Calculations on a surface Co atom (bonded to 7 Si, and to C of the adsorbate; 0.2 Å below the adsorbate-free surface's top heavy atom) beside intact adsorbed Mo(CO)6 on pristine CoSi₂(111) terminated by a complete Si–Co–Si triple layer (adsorbed at a surface density of 0.91 × 10¹⁴ per cm²) with RPBE ΔSCF on r2SCAN+rVV10 geometries (remark: its lab check passed, but had no case like this; at best metastable, as a reacted form is lower) yield a ΔE_B(Co 2p3/2) relative to the substrate line of 0.40 eV.

With PBEsol ΔSCF on r2SCAN+rVV10 geometries, we obtain for a surface Co atom (bonded to 9 Co, and to Ga of the adsorbate; level with the adsorbate-free surface's top heavy atom; one of 3 alike) beside reacted GaMe3 (split into CH3Ga (on Co) and 2 × CH3 (on Co)) on adsorbate-free Co(0001) (adsorbed at a surface density of 1.19 × 10¹⁴ per cm²) (remark: its lab check passed, but had no case like this; other products may be lower; about the mean of a spin-split line) a ΔE_B(Co 2p3/2) relative to the substrate line of -0.16 eV.